With r2SCAN, we obtain for tetragonal zircon bismuth vanadate (+2.25% uniaxial strain along [001], other dimensions held) a computed minimum direct band gap of 2.912 eV.

Calculations on Ba2CdF6 (#139) with AM05 yield a computed minimum direct band gap of 4.987 eV.

Calculations on GaAl7P2As6 (#6) (+2% biaxial strain in the (100) plane, other dimensions held) with r2SCAN yield a computed minimum direct band gap of 1.649 eV.

Calculations on SbNS2Cl6 (#71) (at 4 GPa) with DD-RSH-CAM yield a computed minimum direct band gap of 3.143 eV.

With RS-DDH, we obtain for CH3N3O2S (P-1) (at 0.5 GPa) a computed minimum direct band gap of 7.663 eV.

Calculations on Sn3As4 (#215) (at 1 GPa) with PBEsol yield a computed minimum direct band gap of 0.669 eV.

Calculations on Cs3KRb2O6 (#44) (+2.4% biaxial strain in the (001) plane) with HSE06 yield a computed minimum direct band gap of 3.100 eV, a mh* (harmonic average over directions) of 2.446 m_e, an E(ε) − E(0) of 3.839 meV atom⁻¹ and an average of the two in-plane principal stresses (tension taken as positive) of 1.150 GPa.

With PBEsol, we obtain for KNaBeGeCl6 (#146) (+2% biaxial strain in the (0001) plane, other dimensions held) a computed minimum direct band gap of 4.095 eV.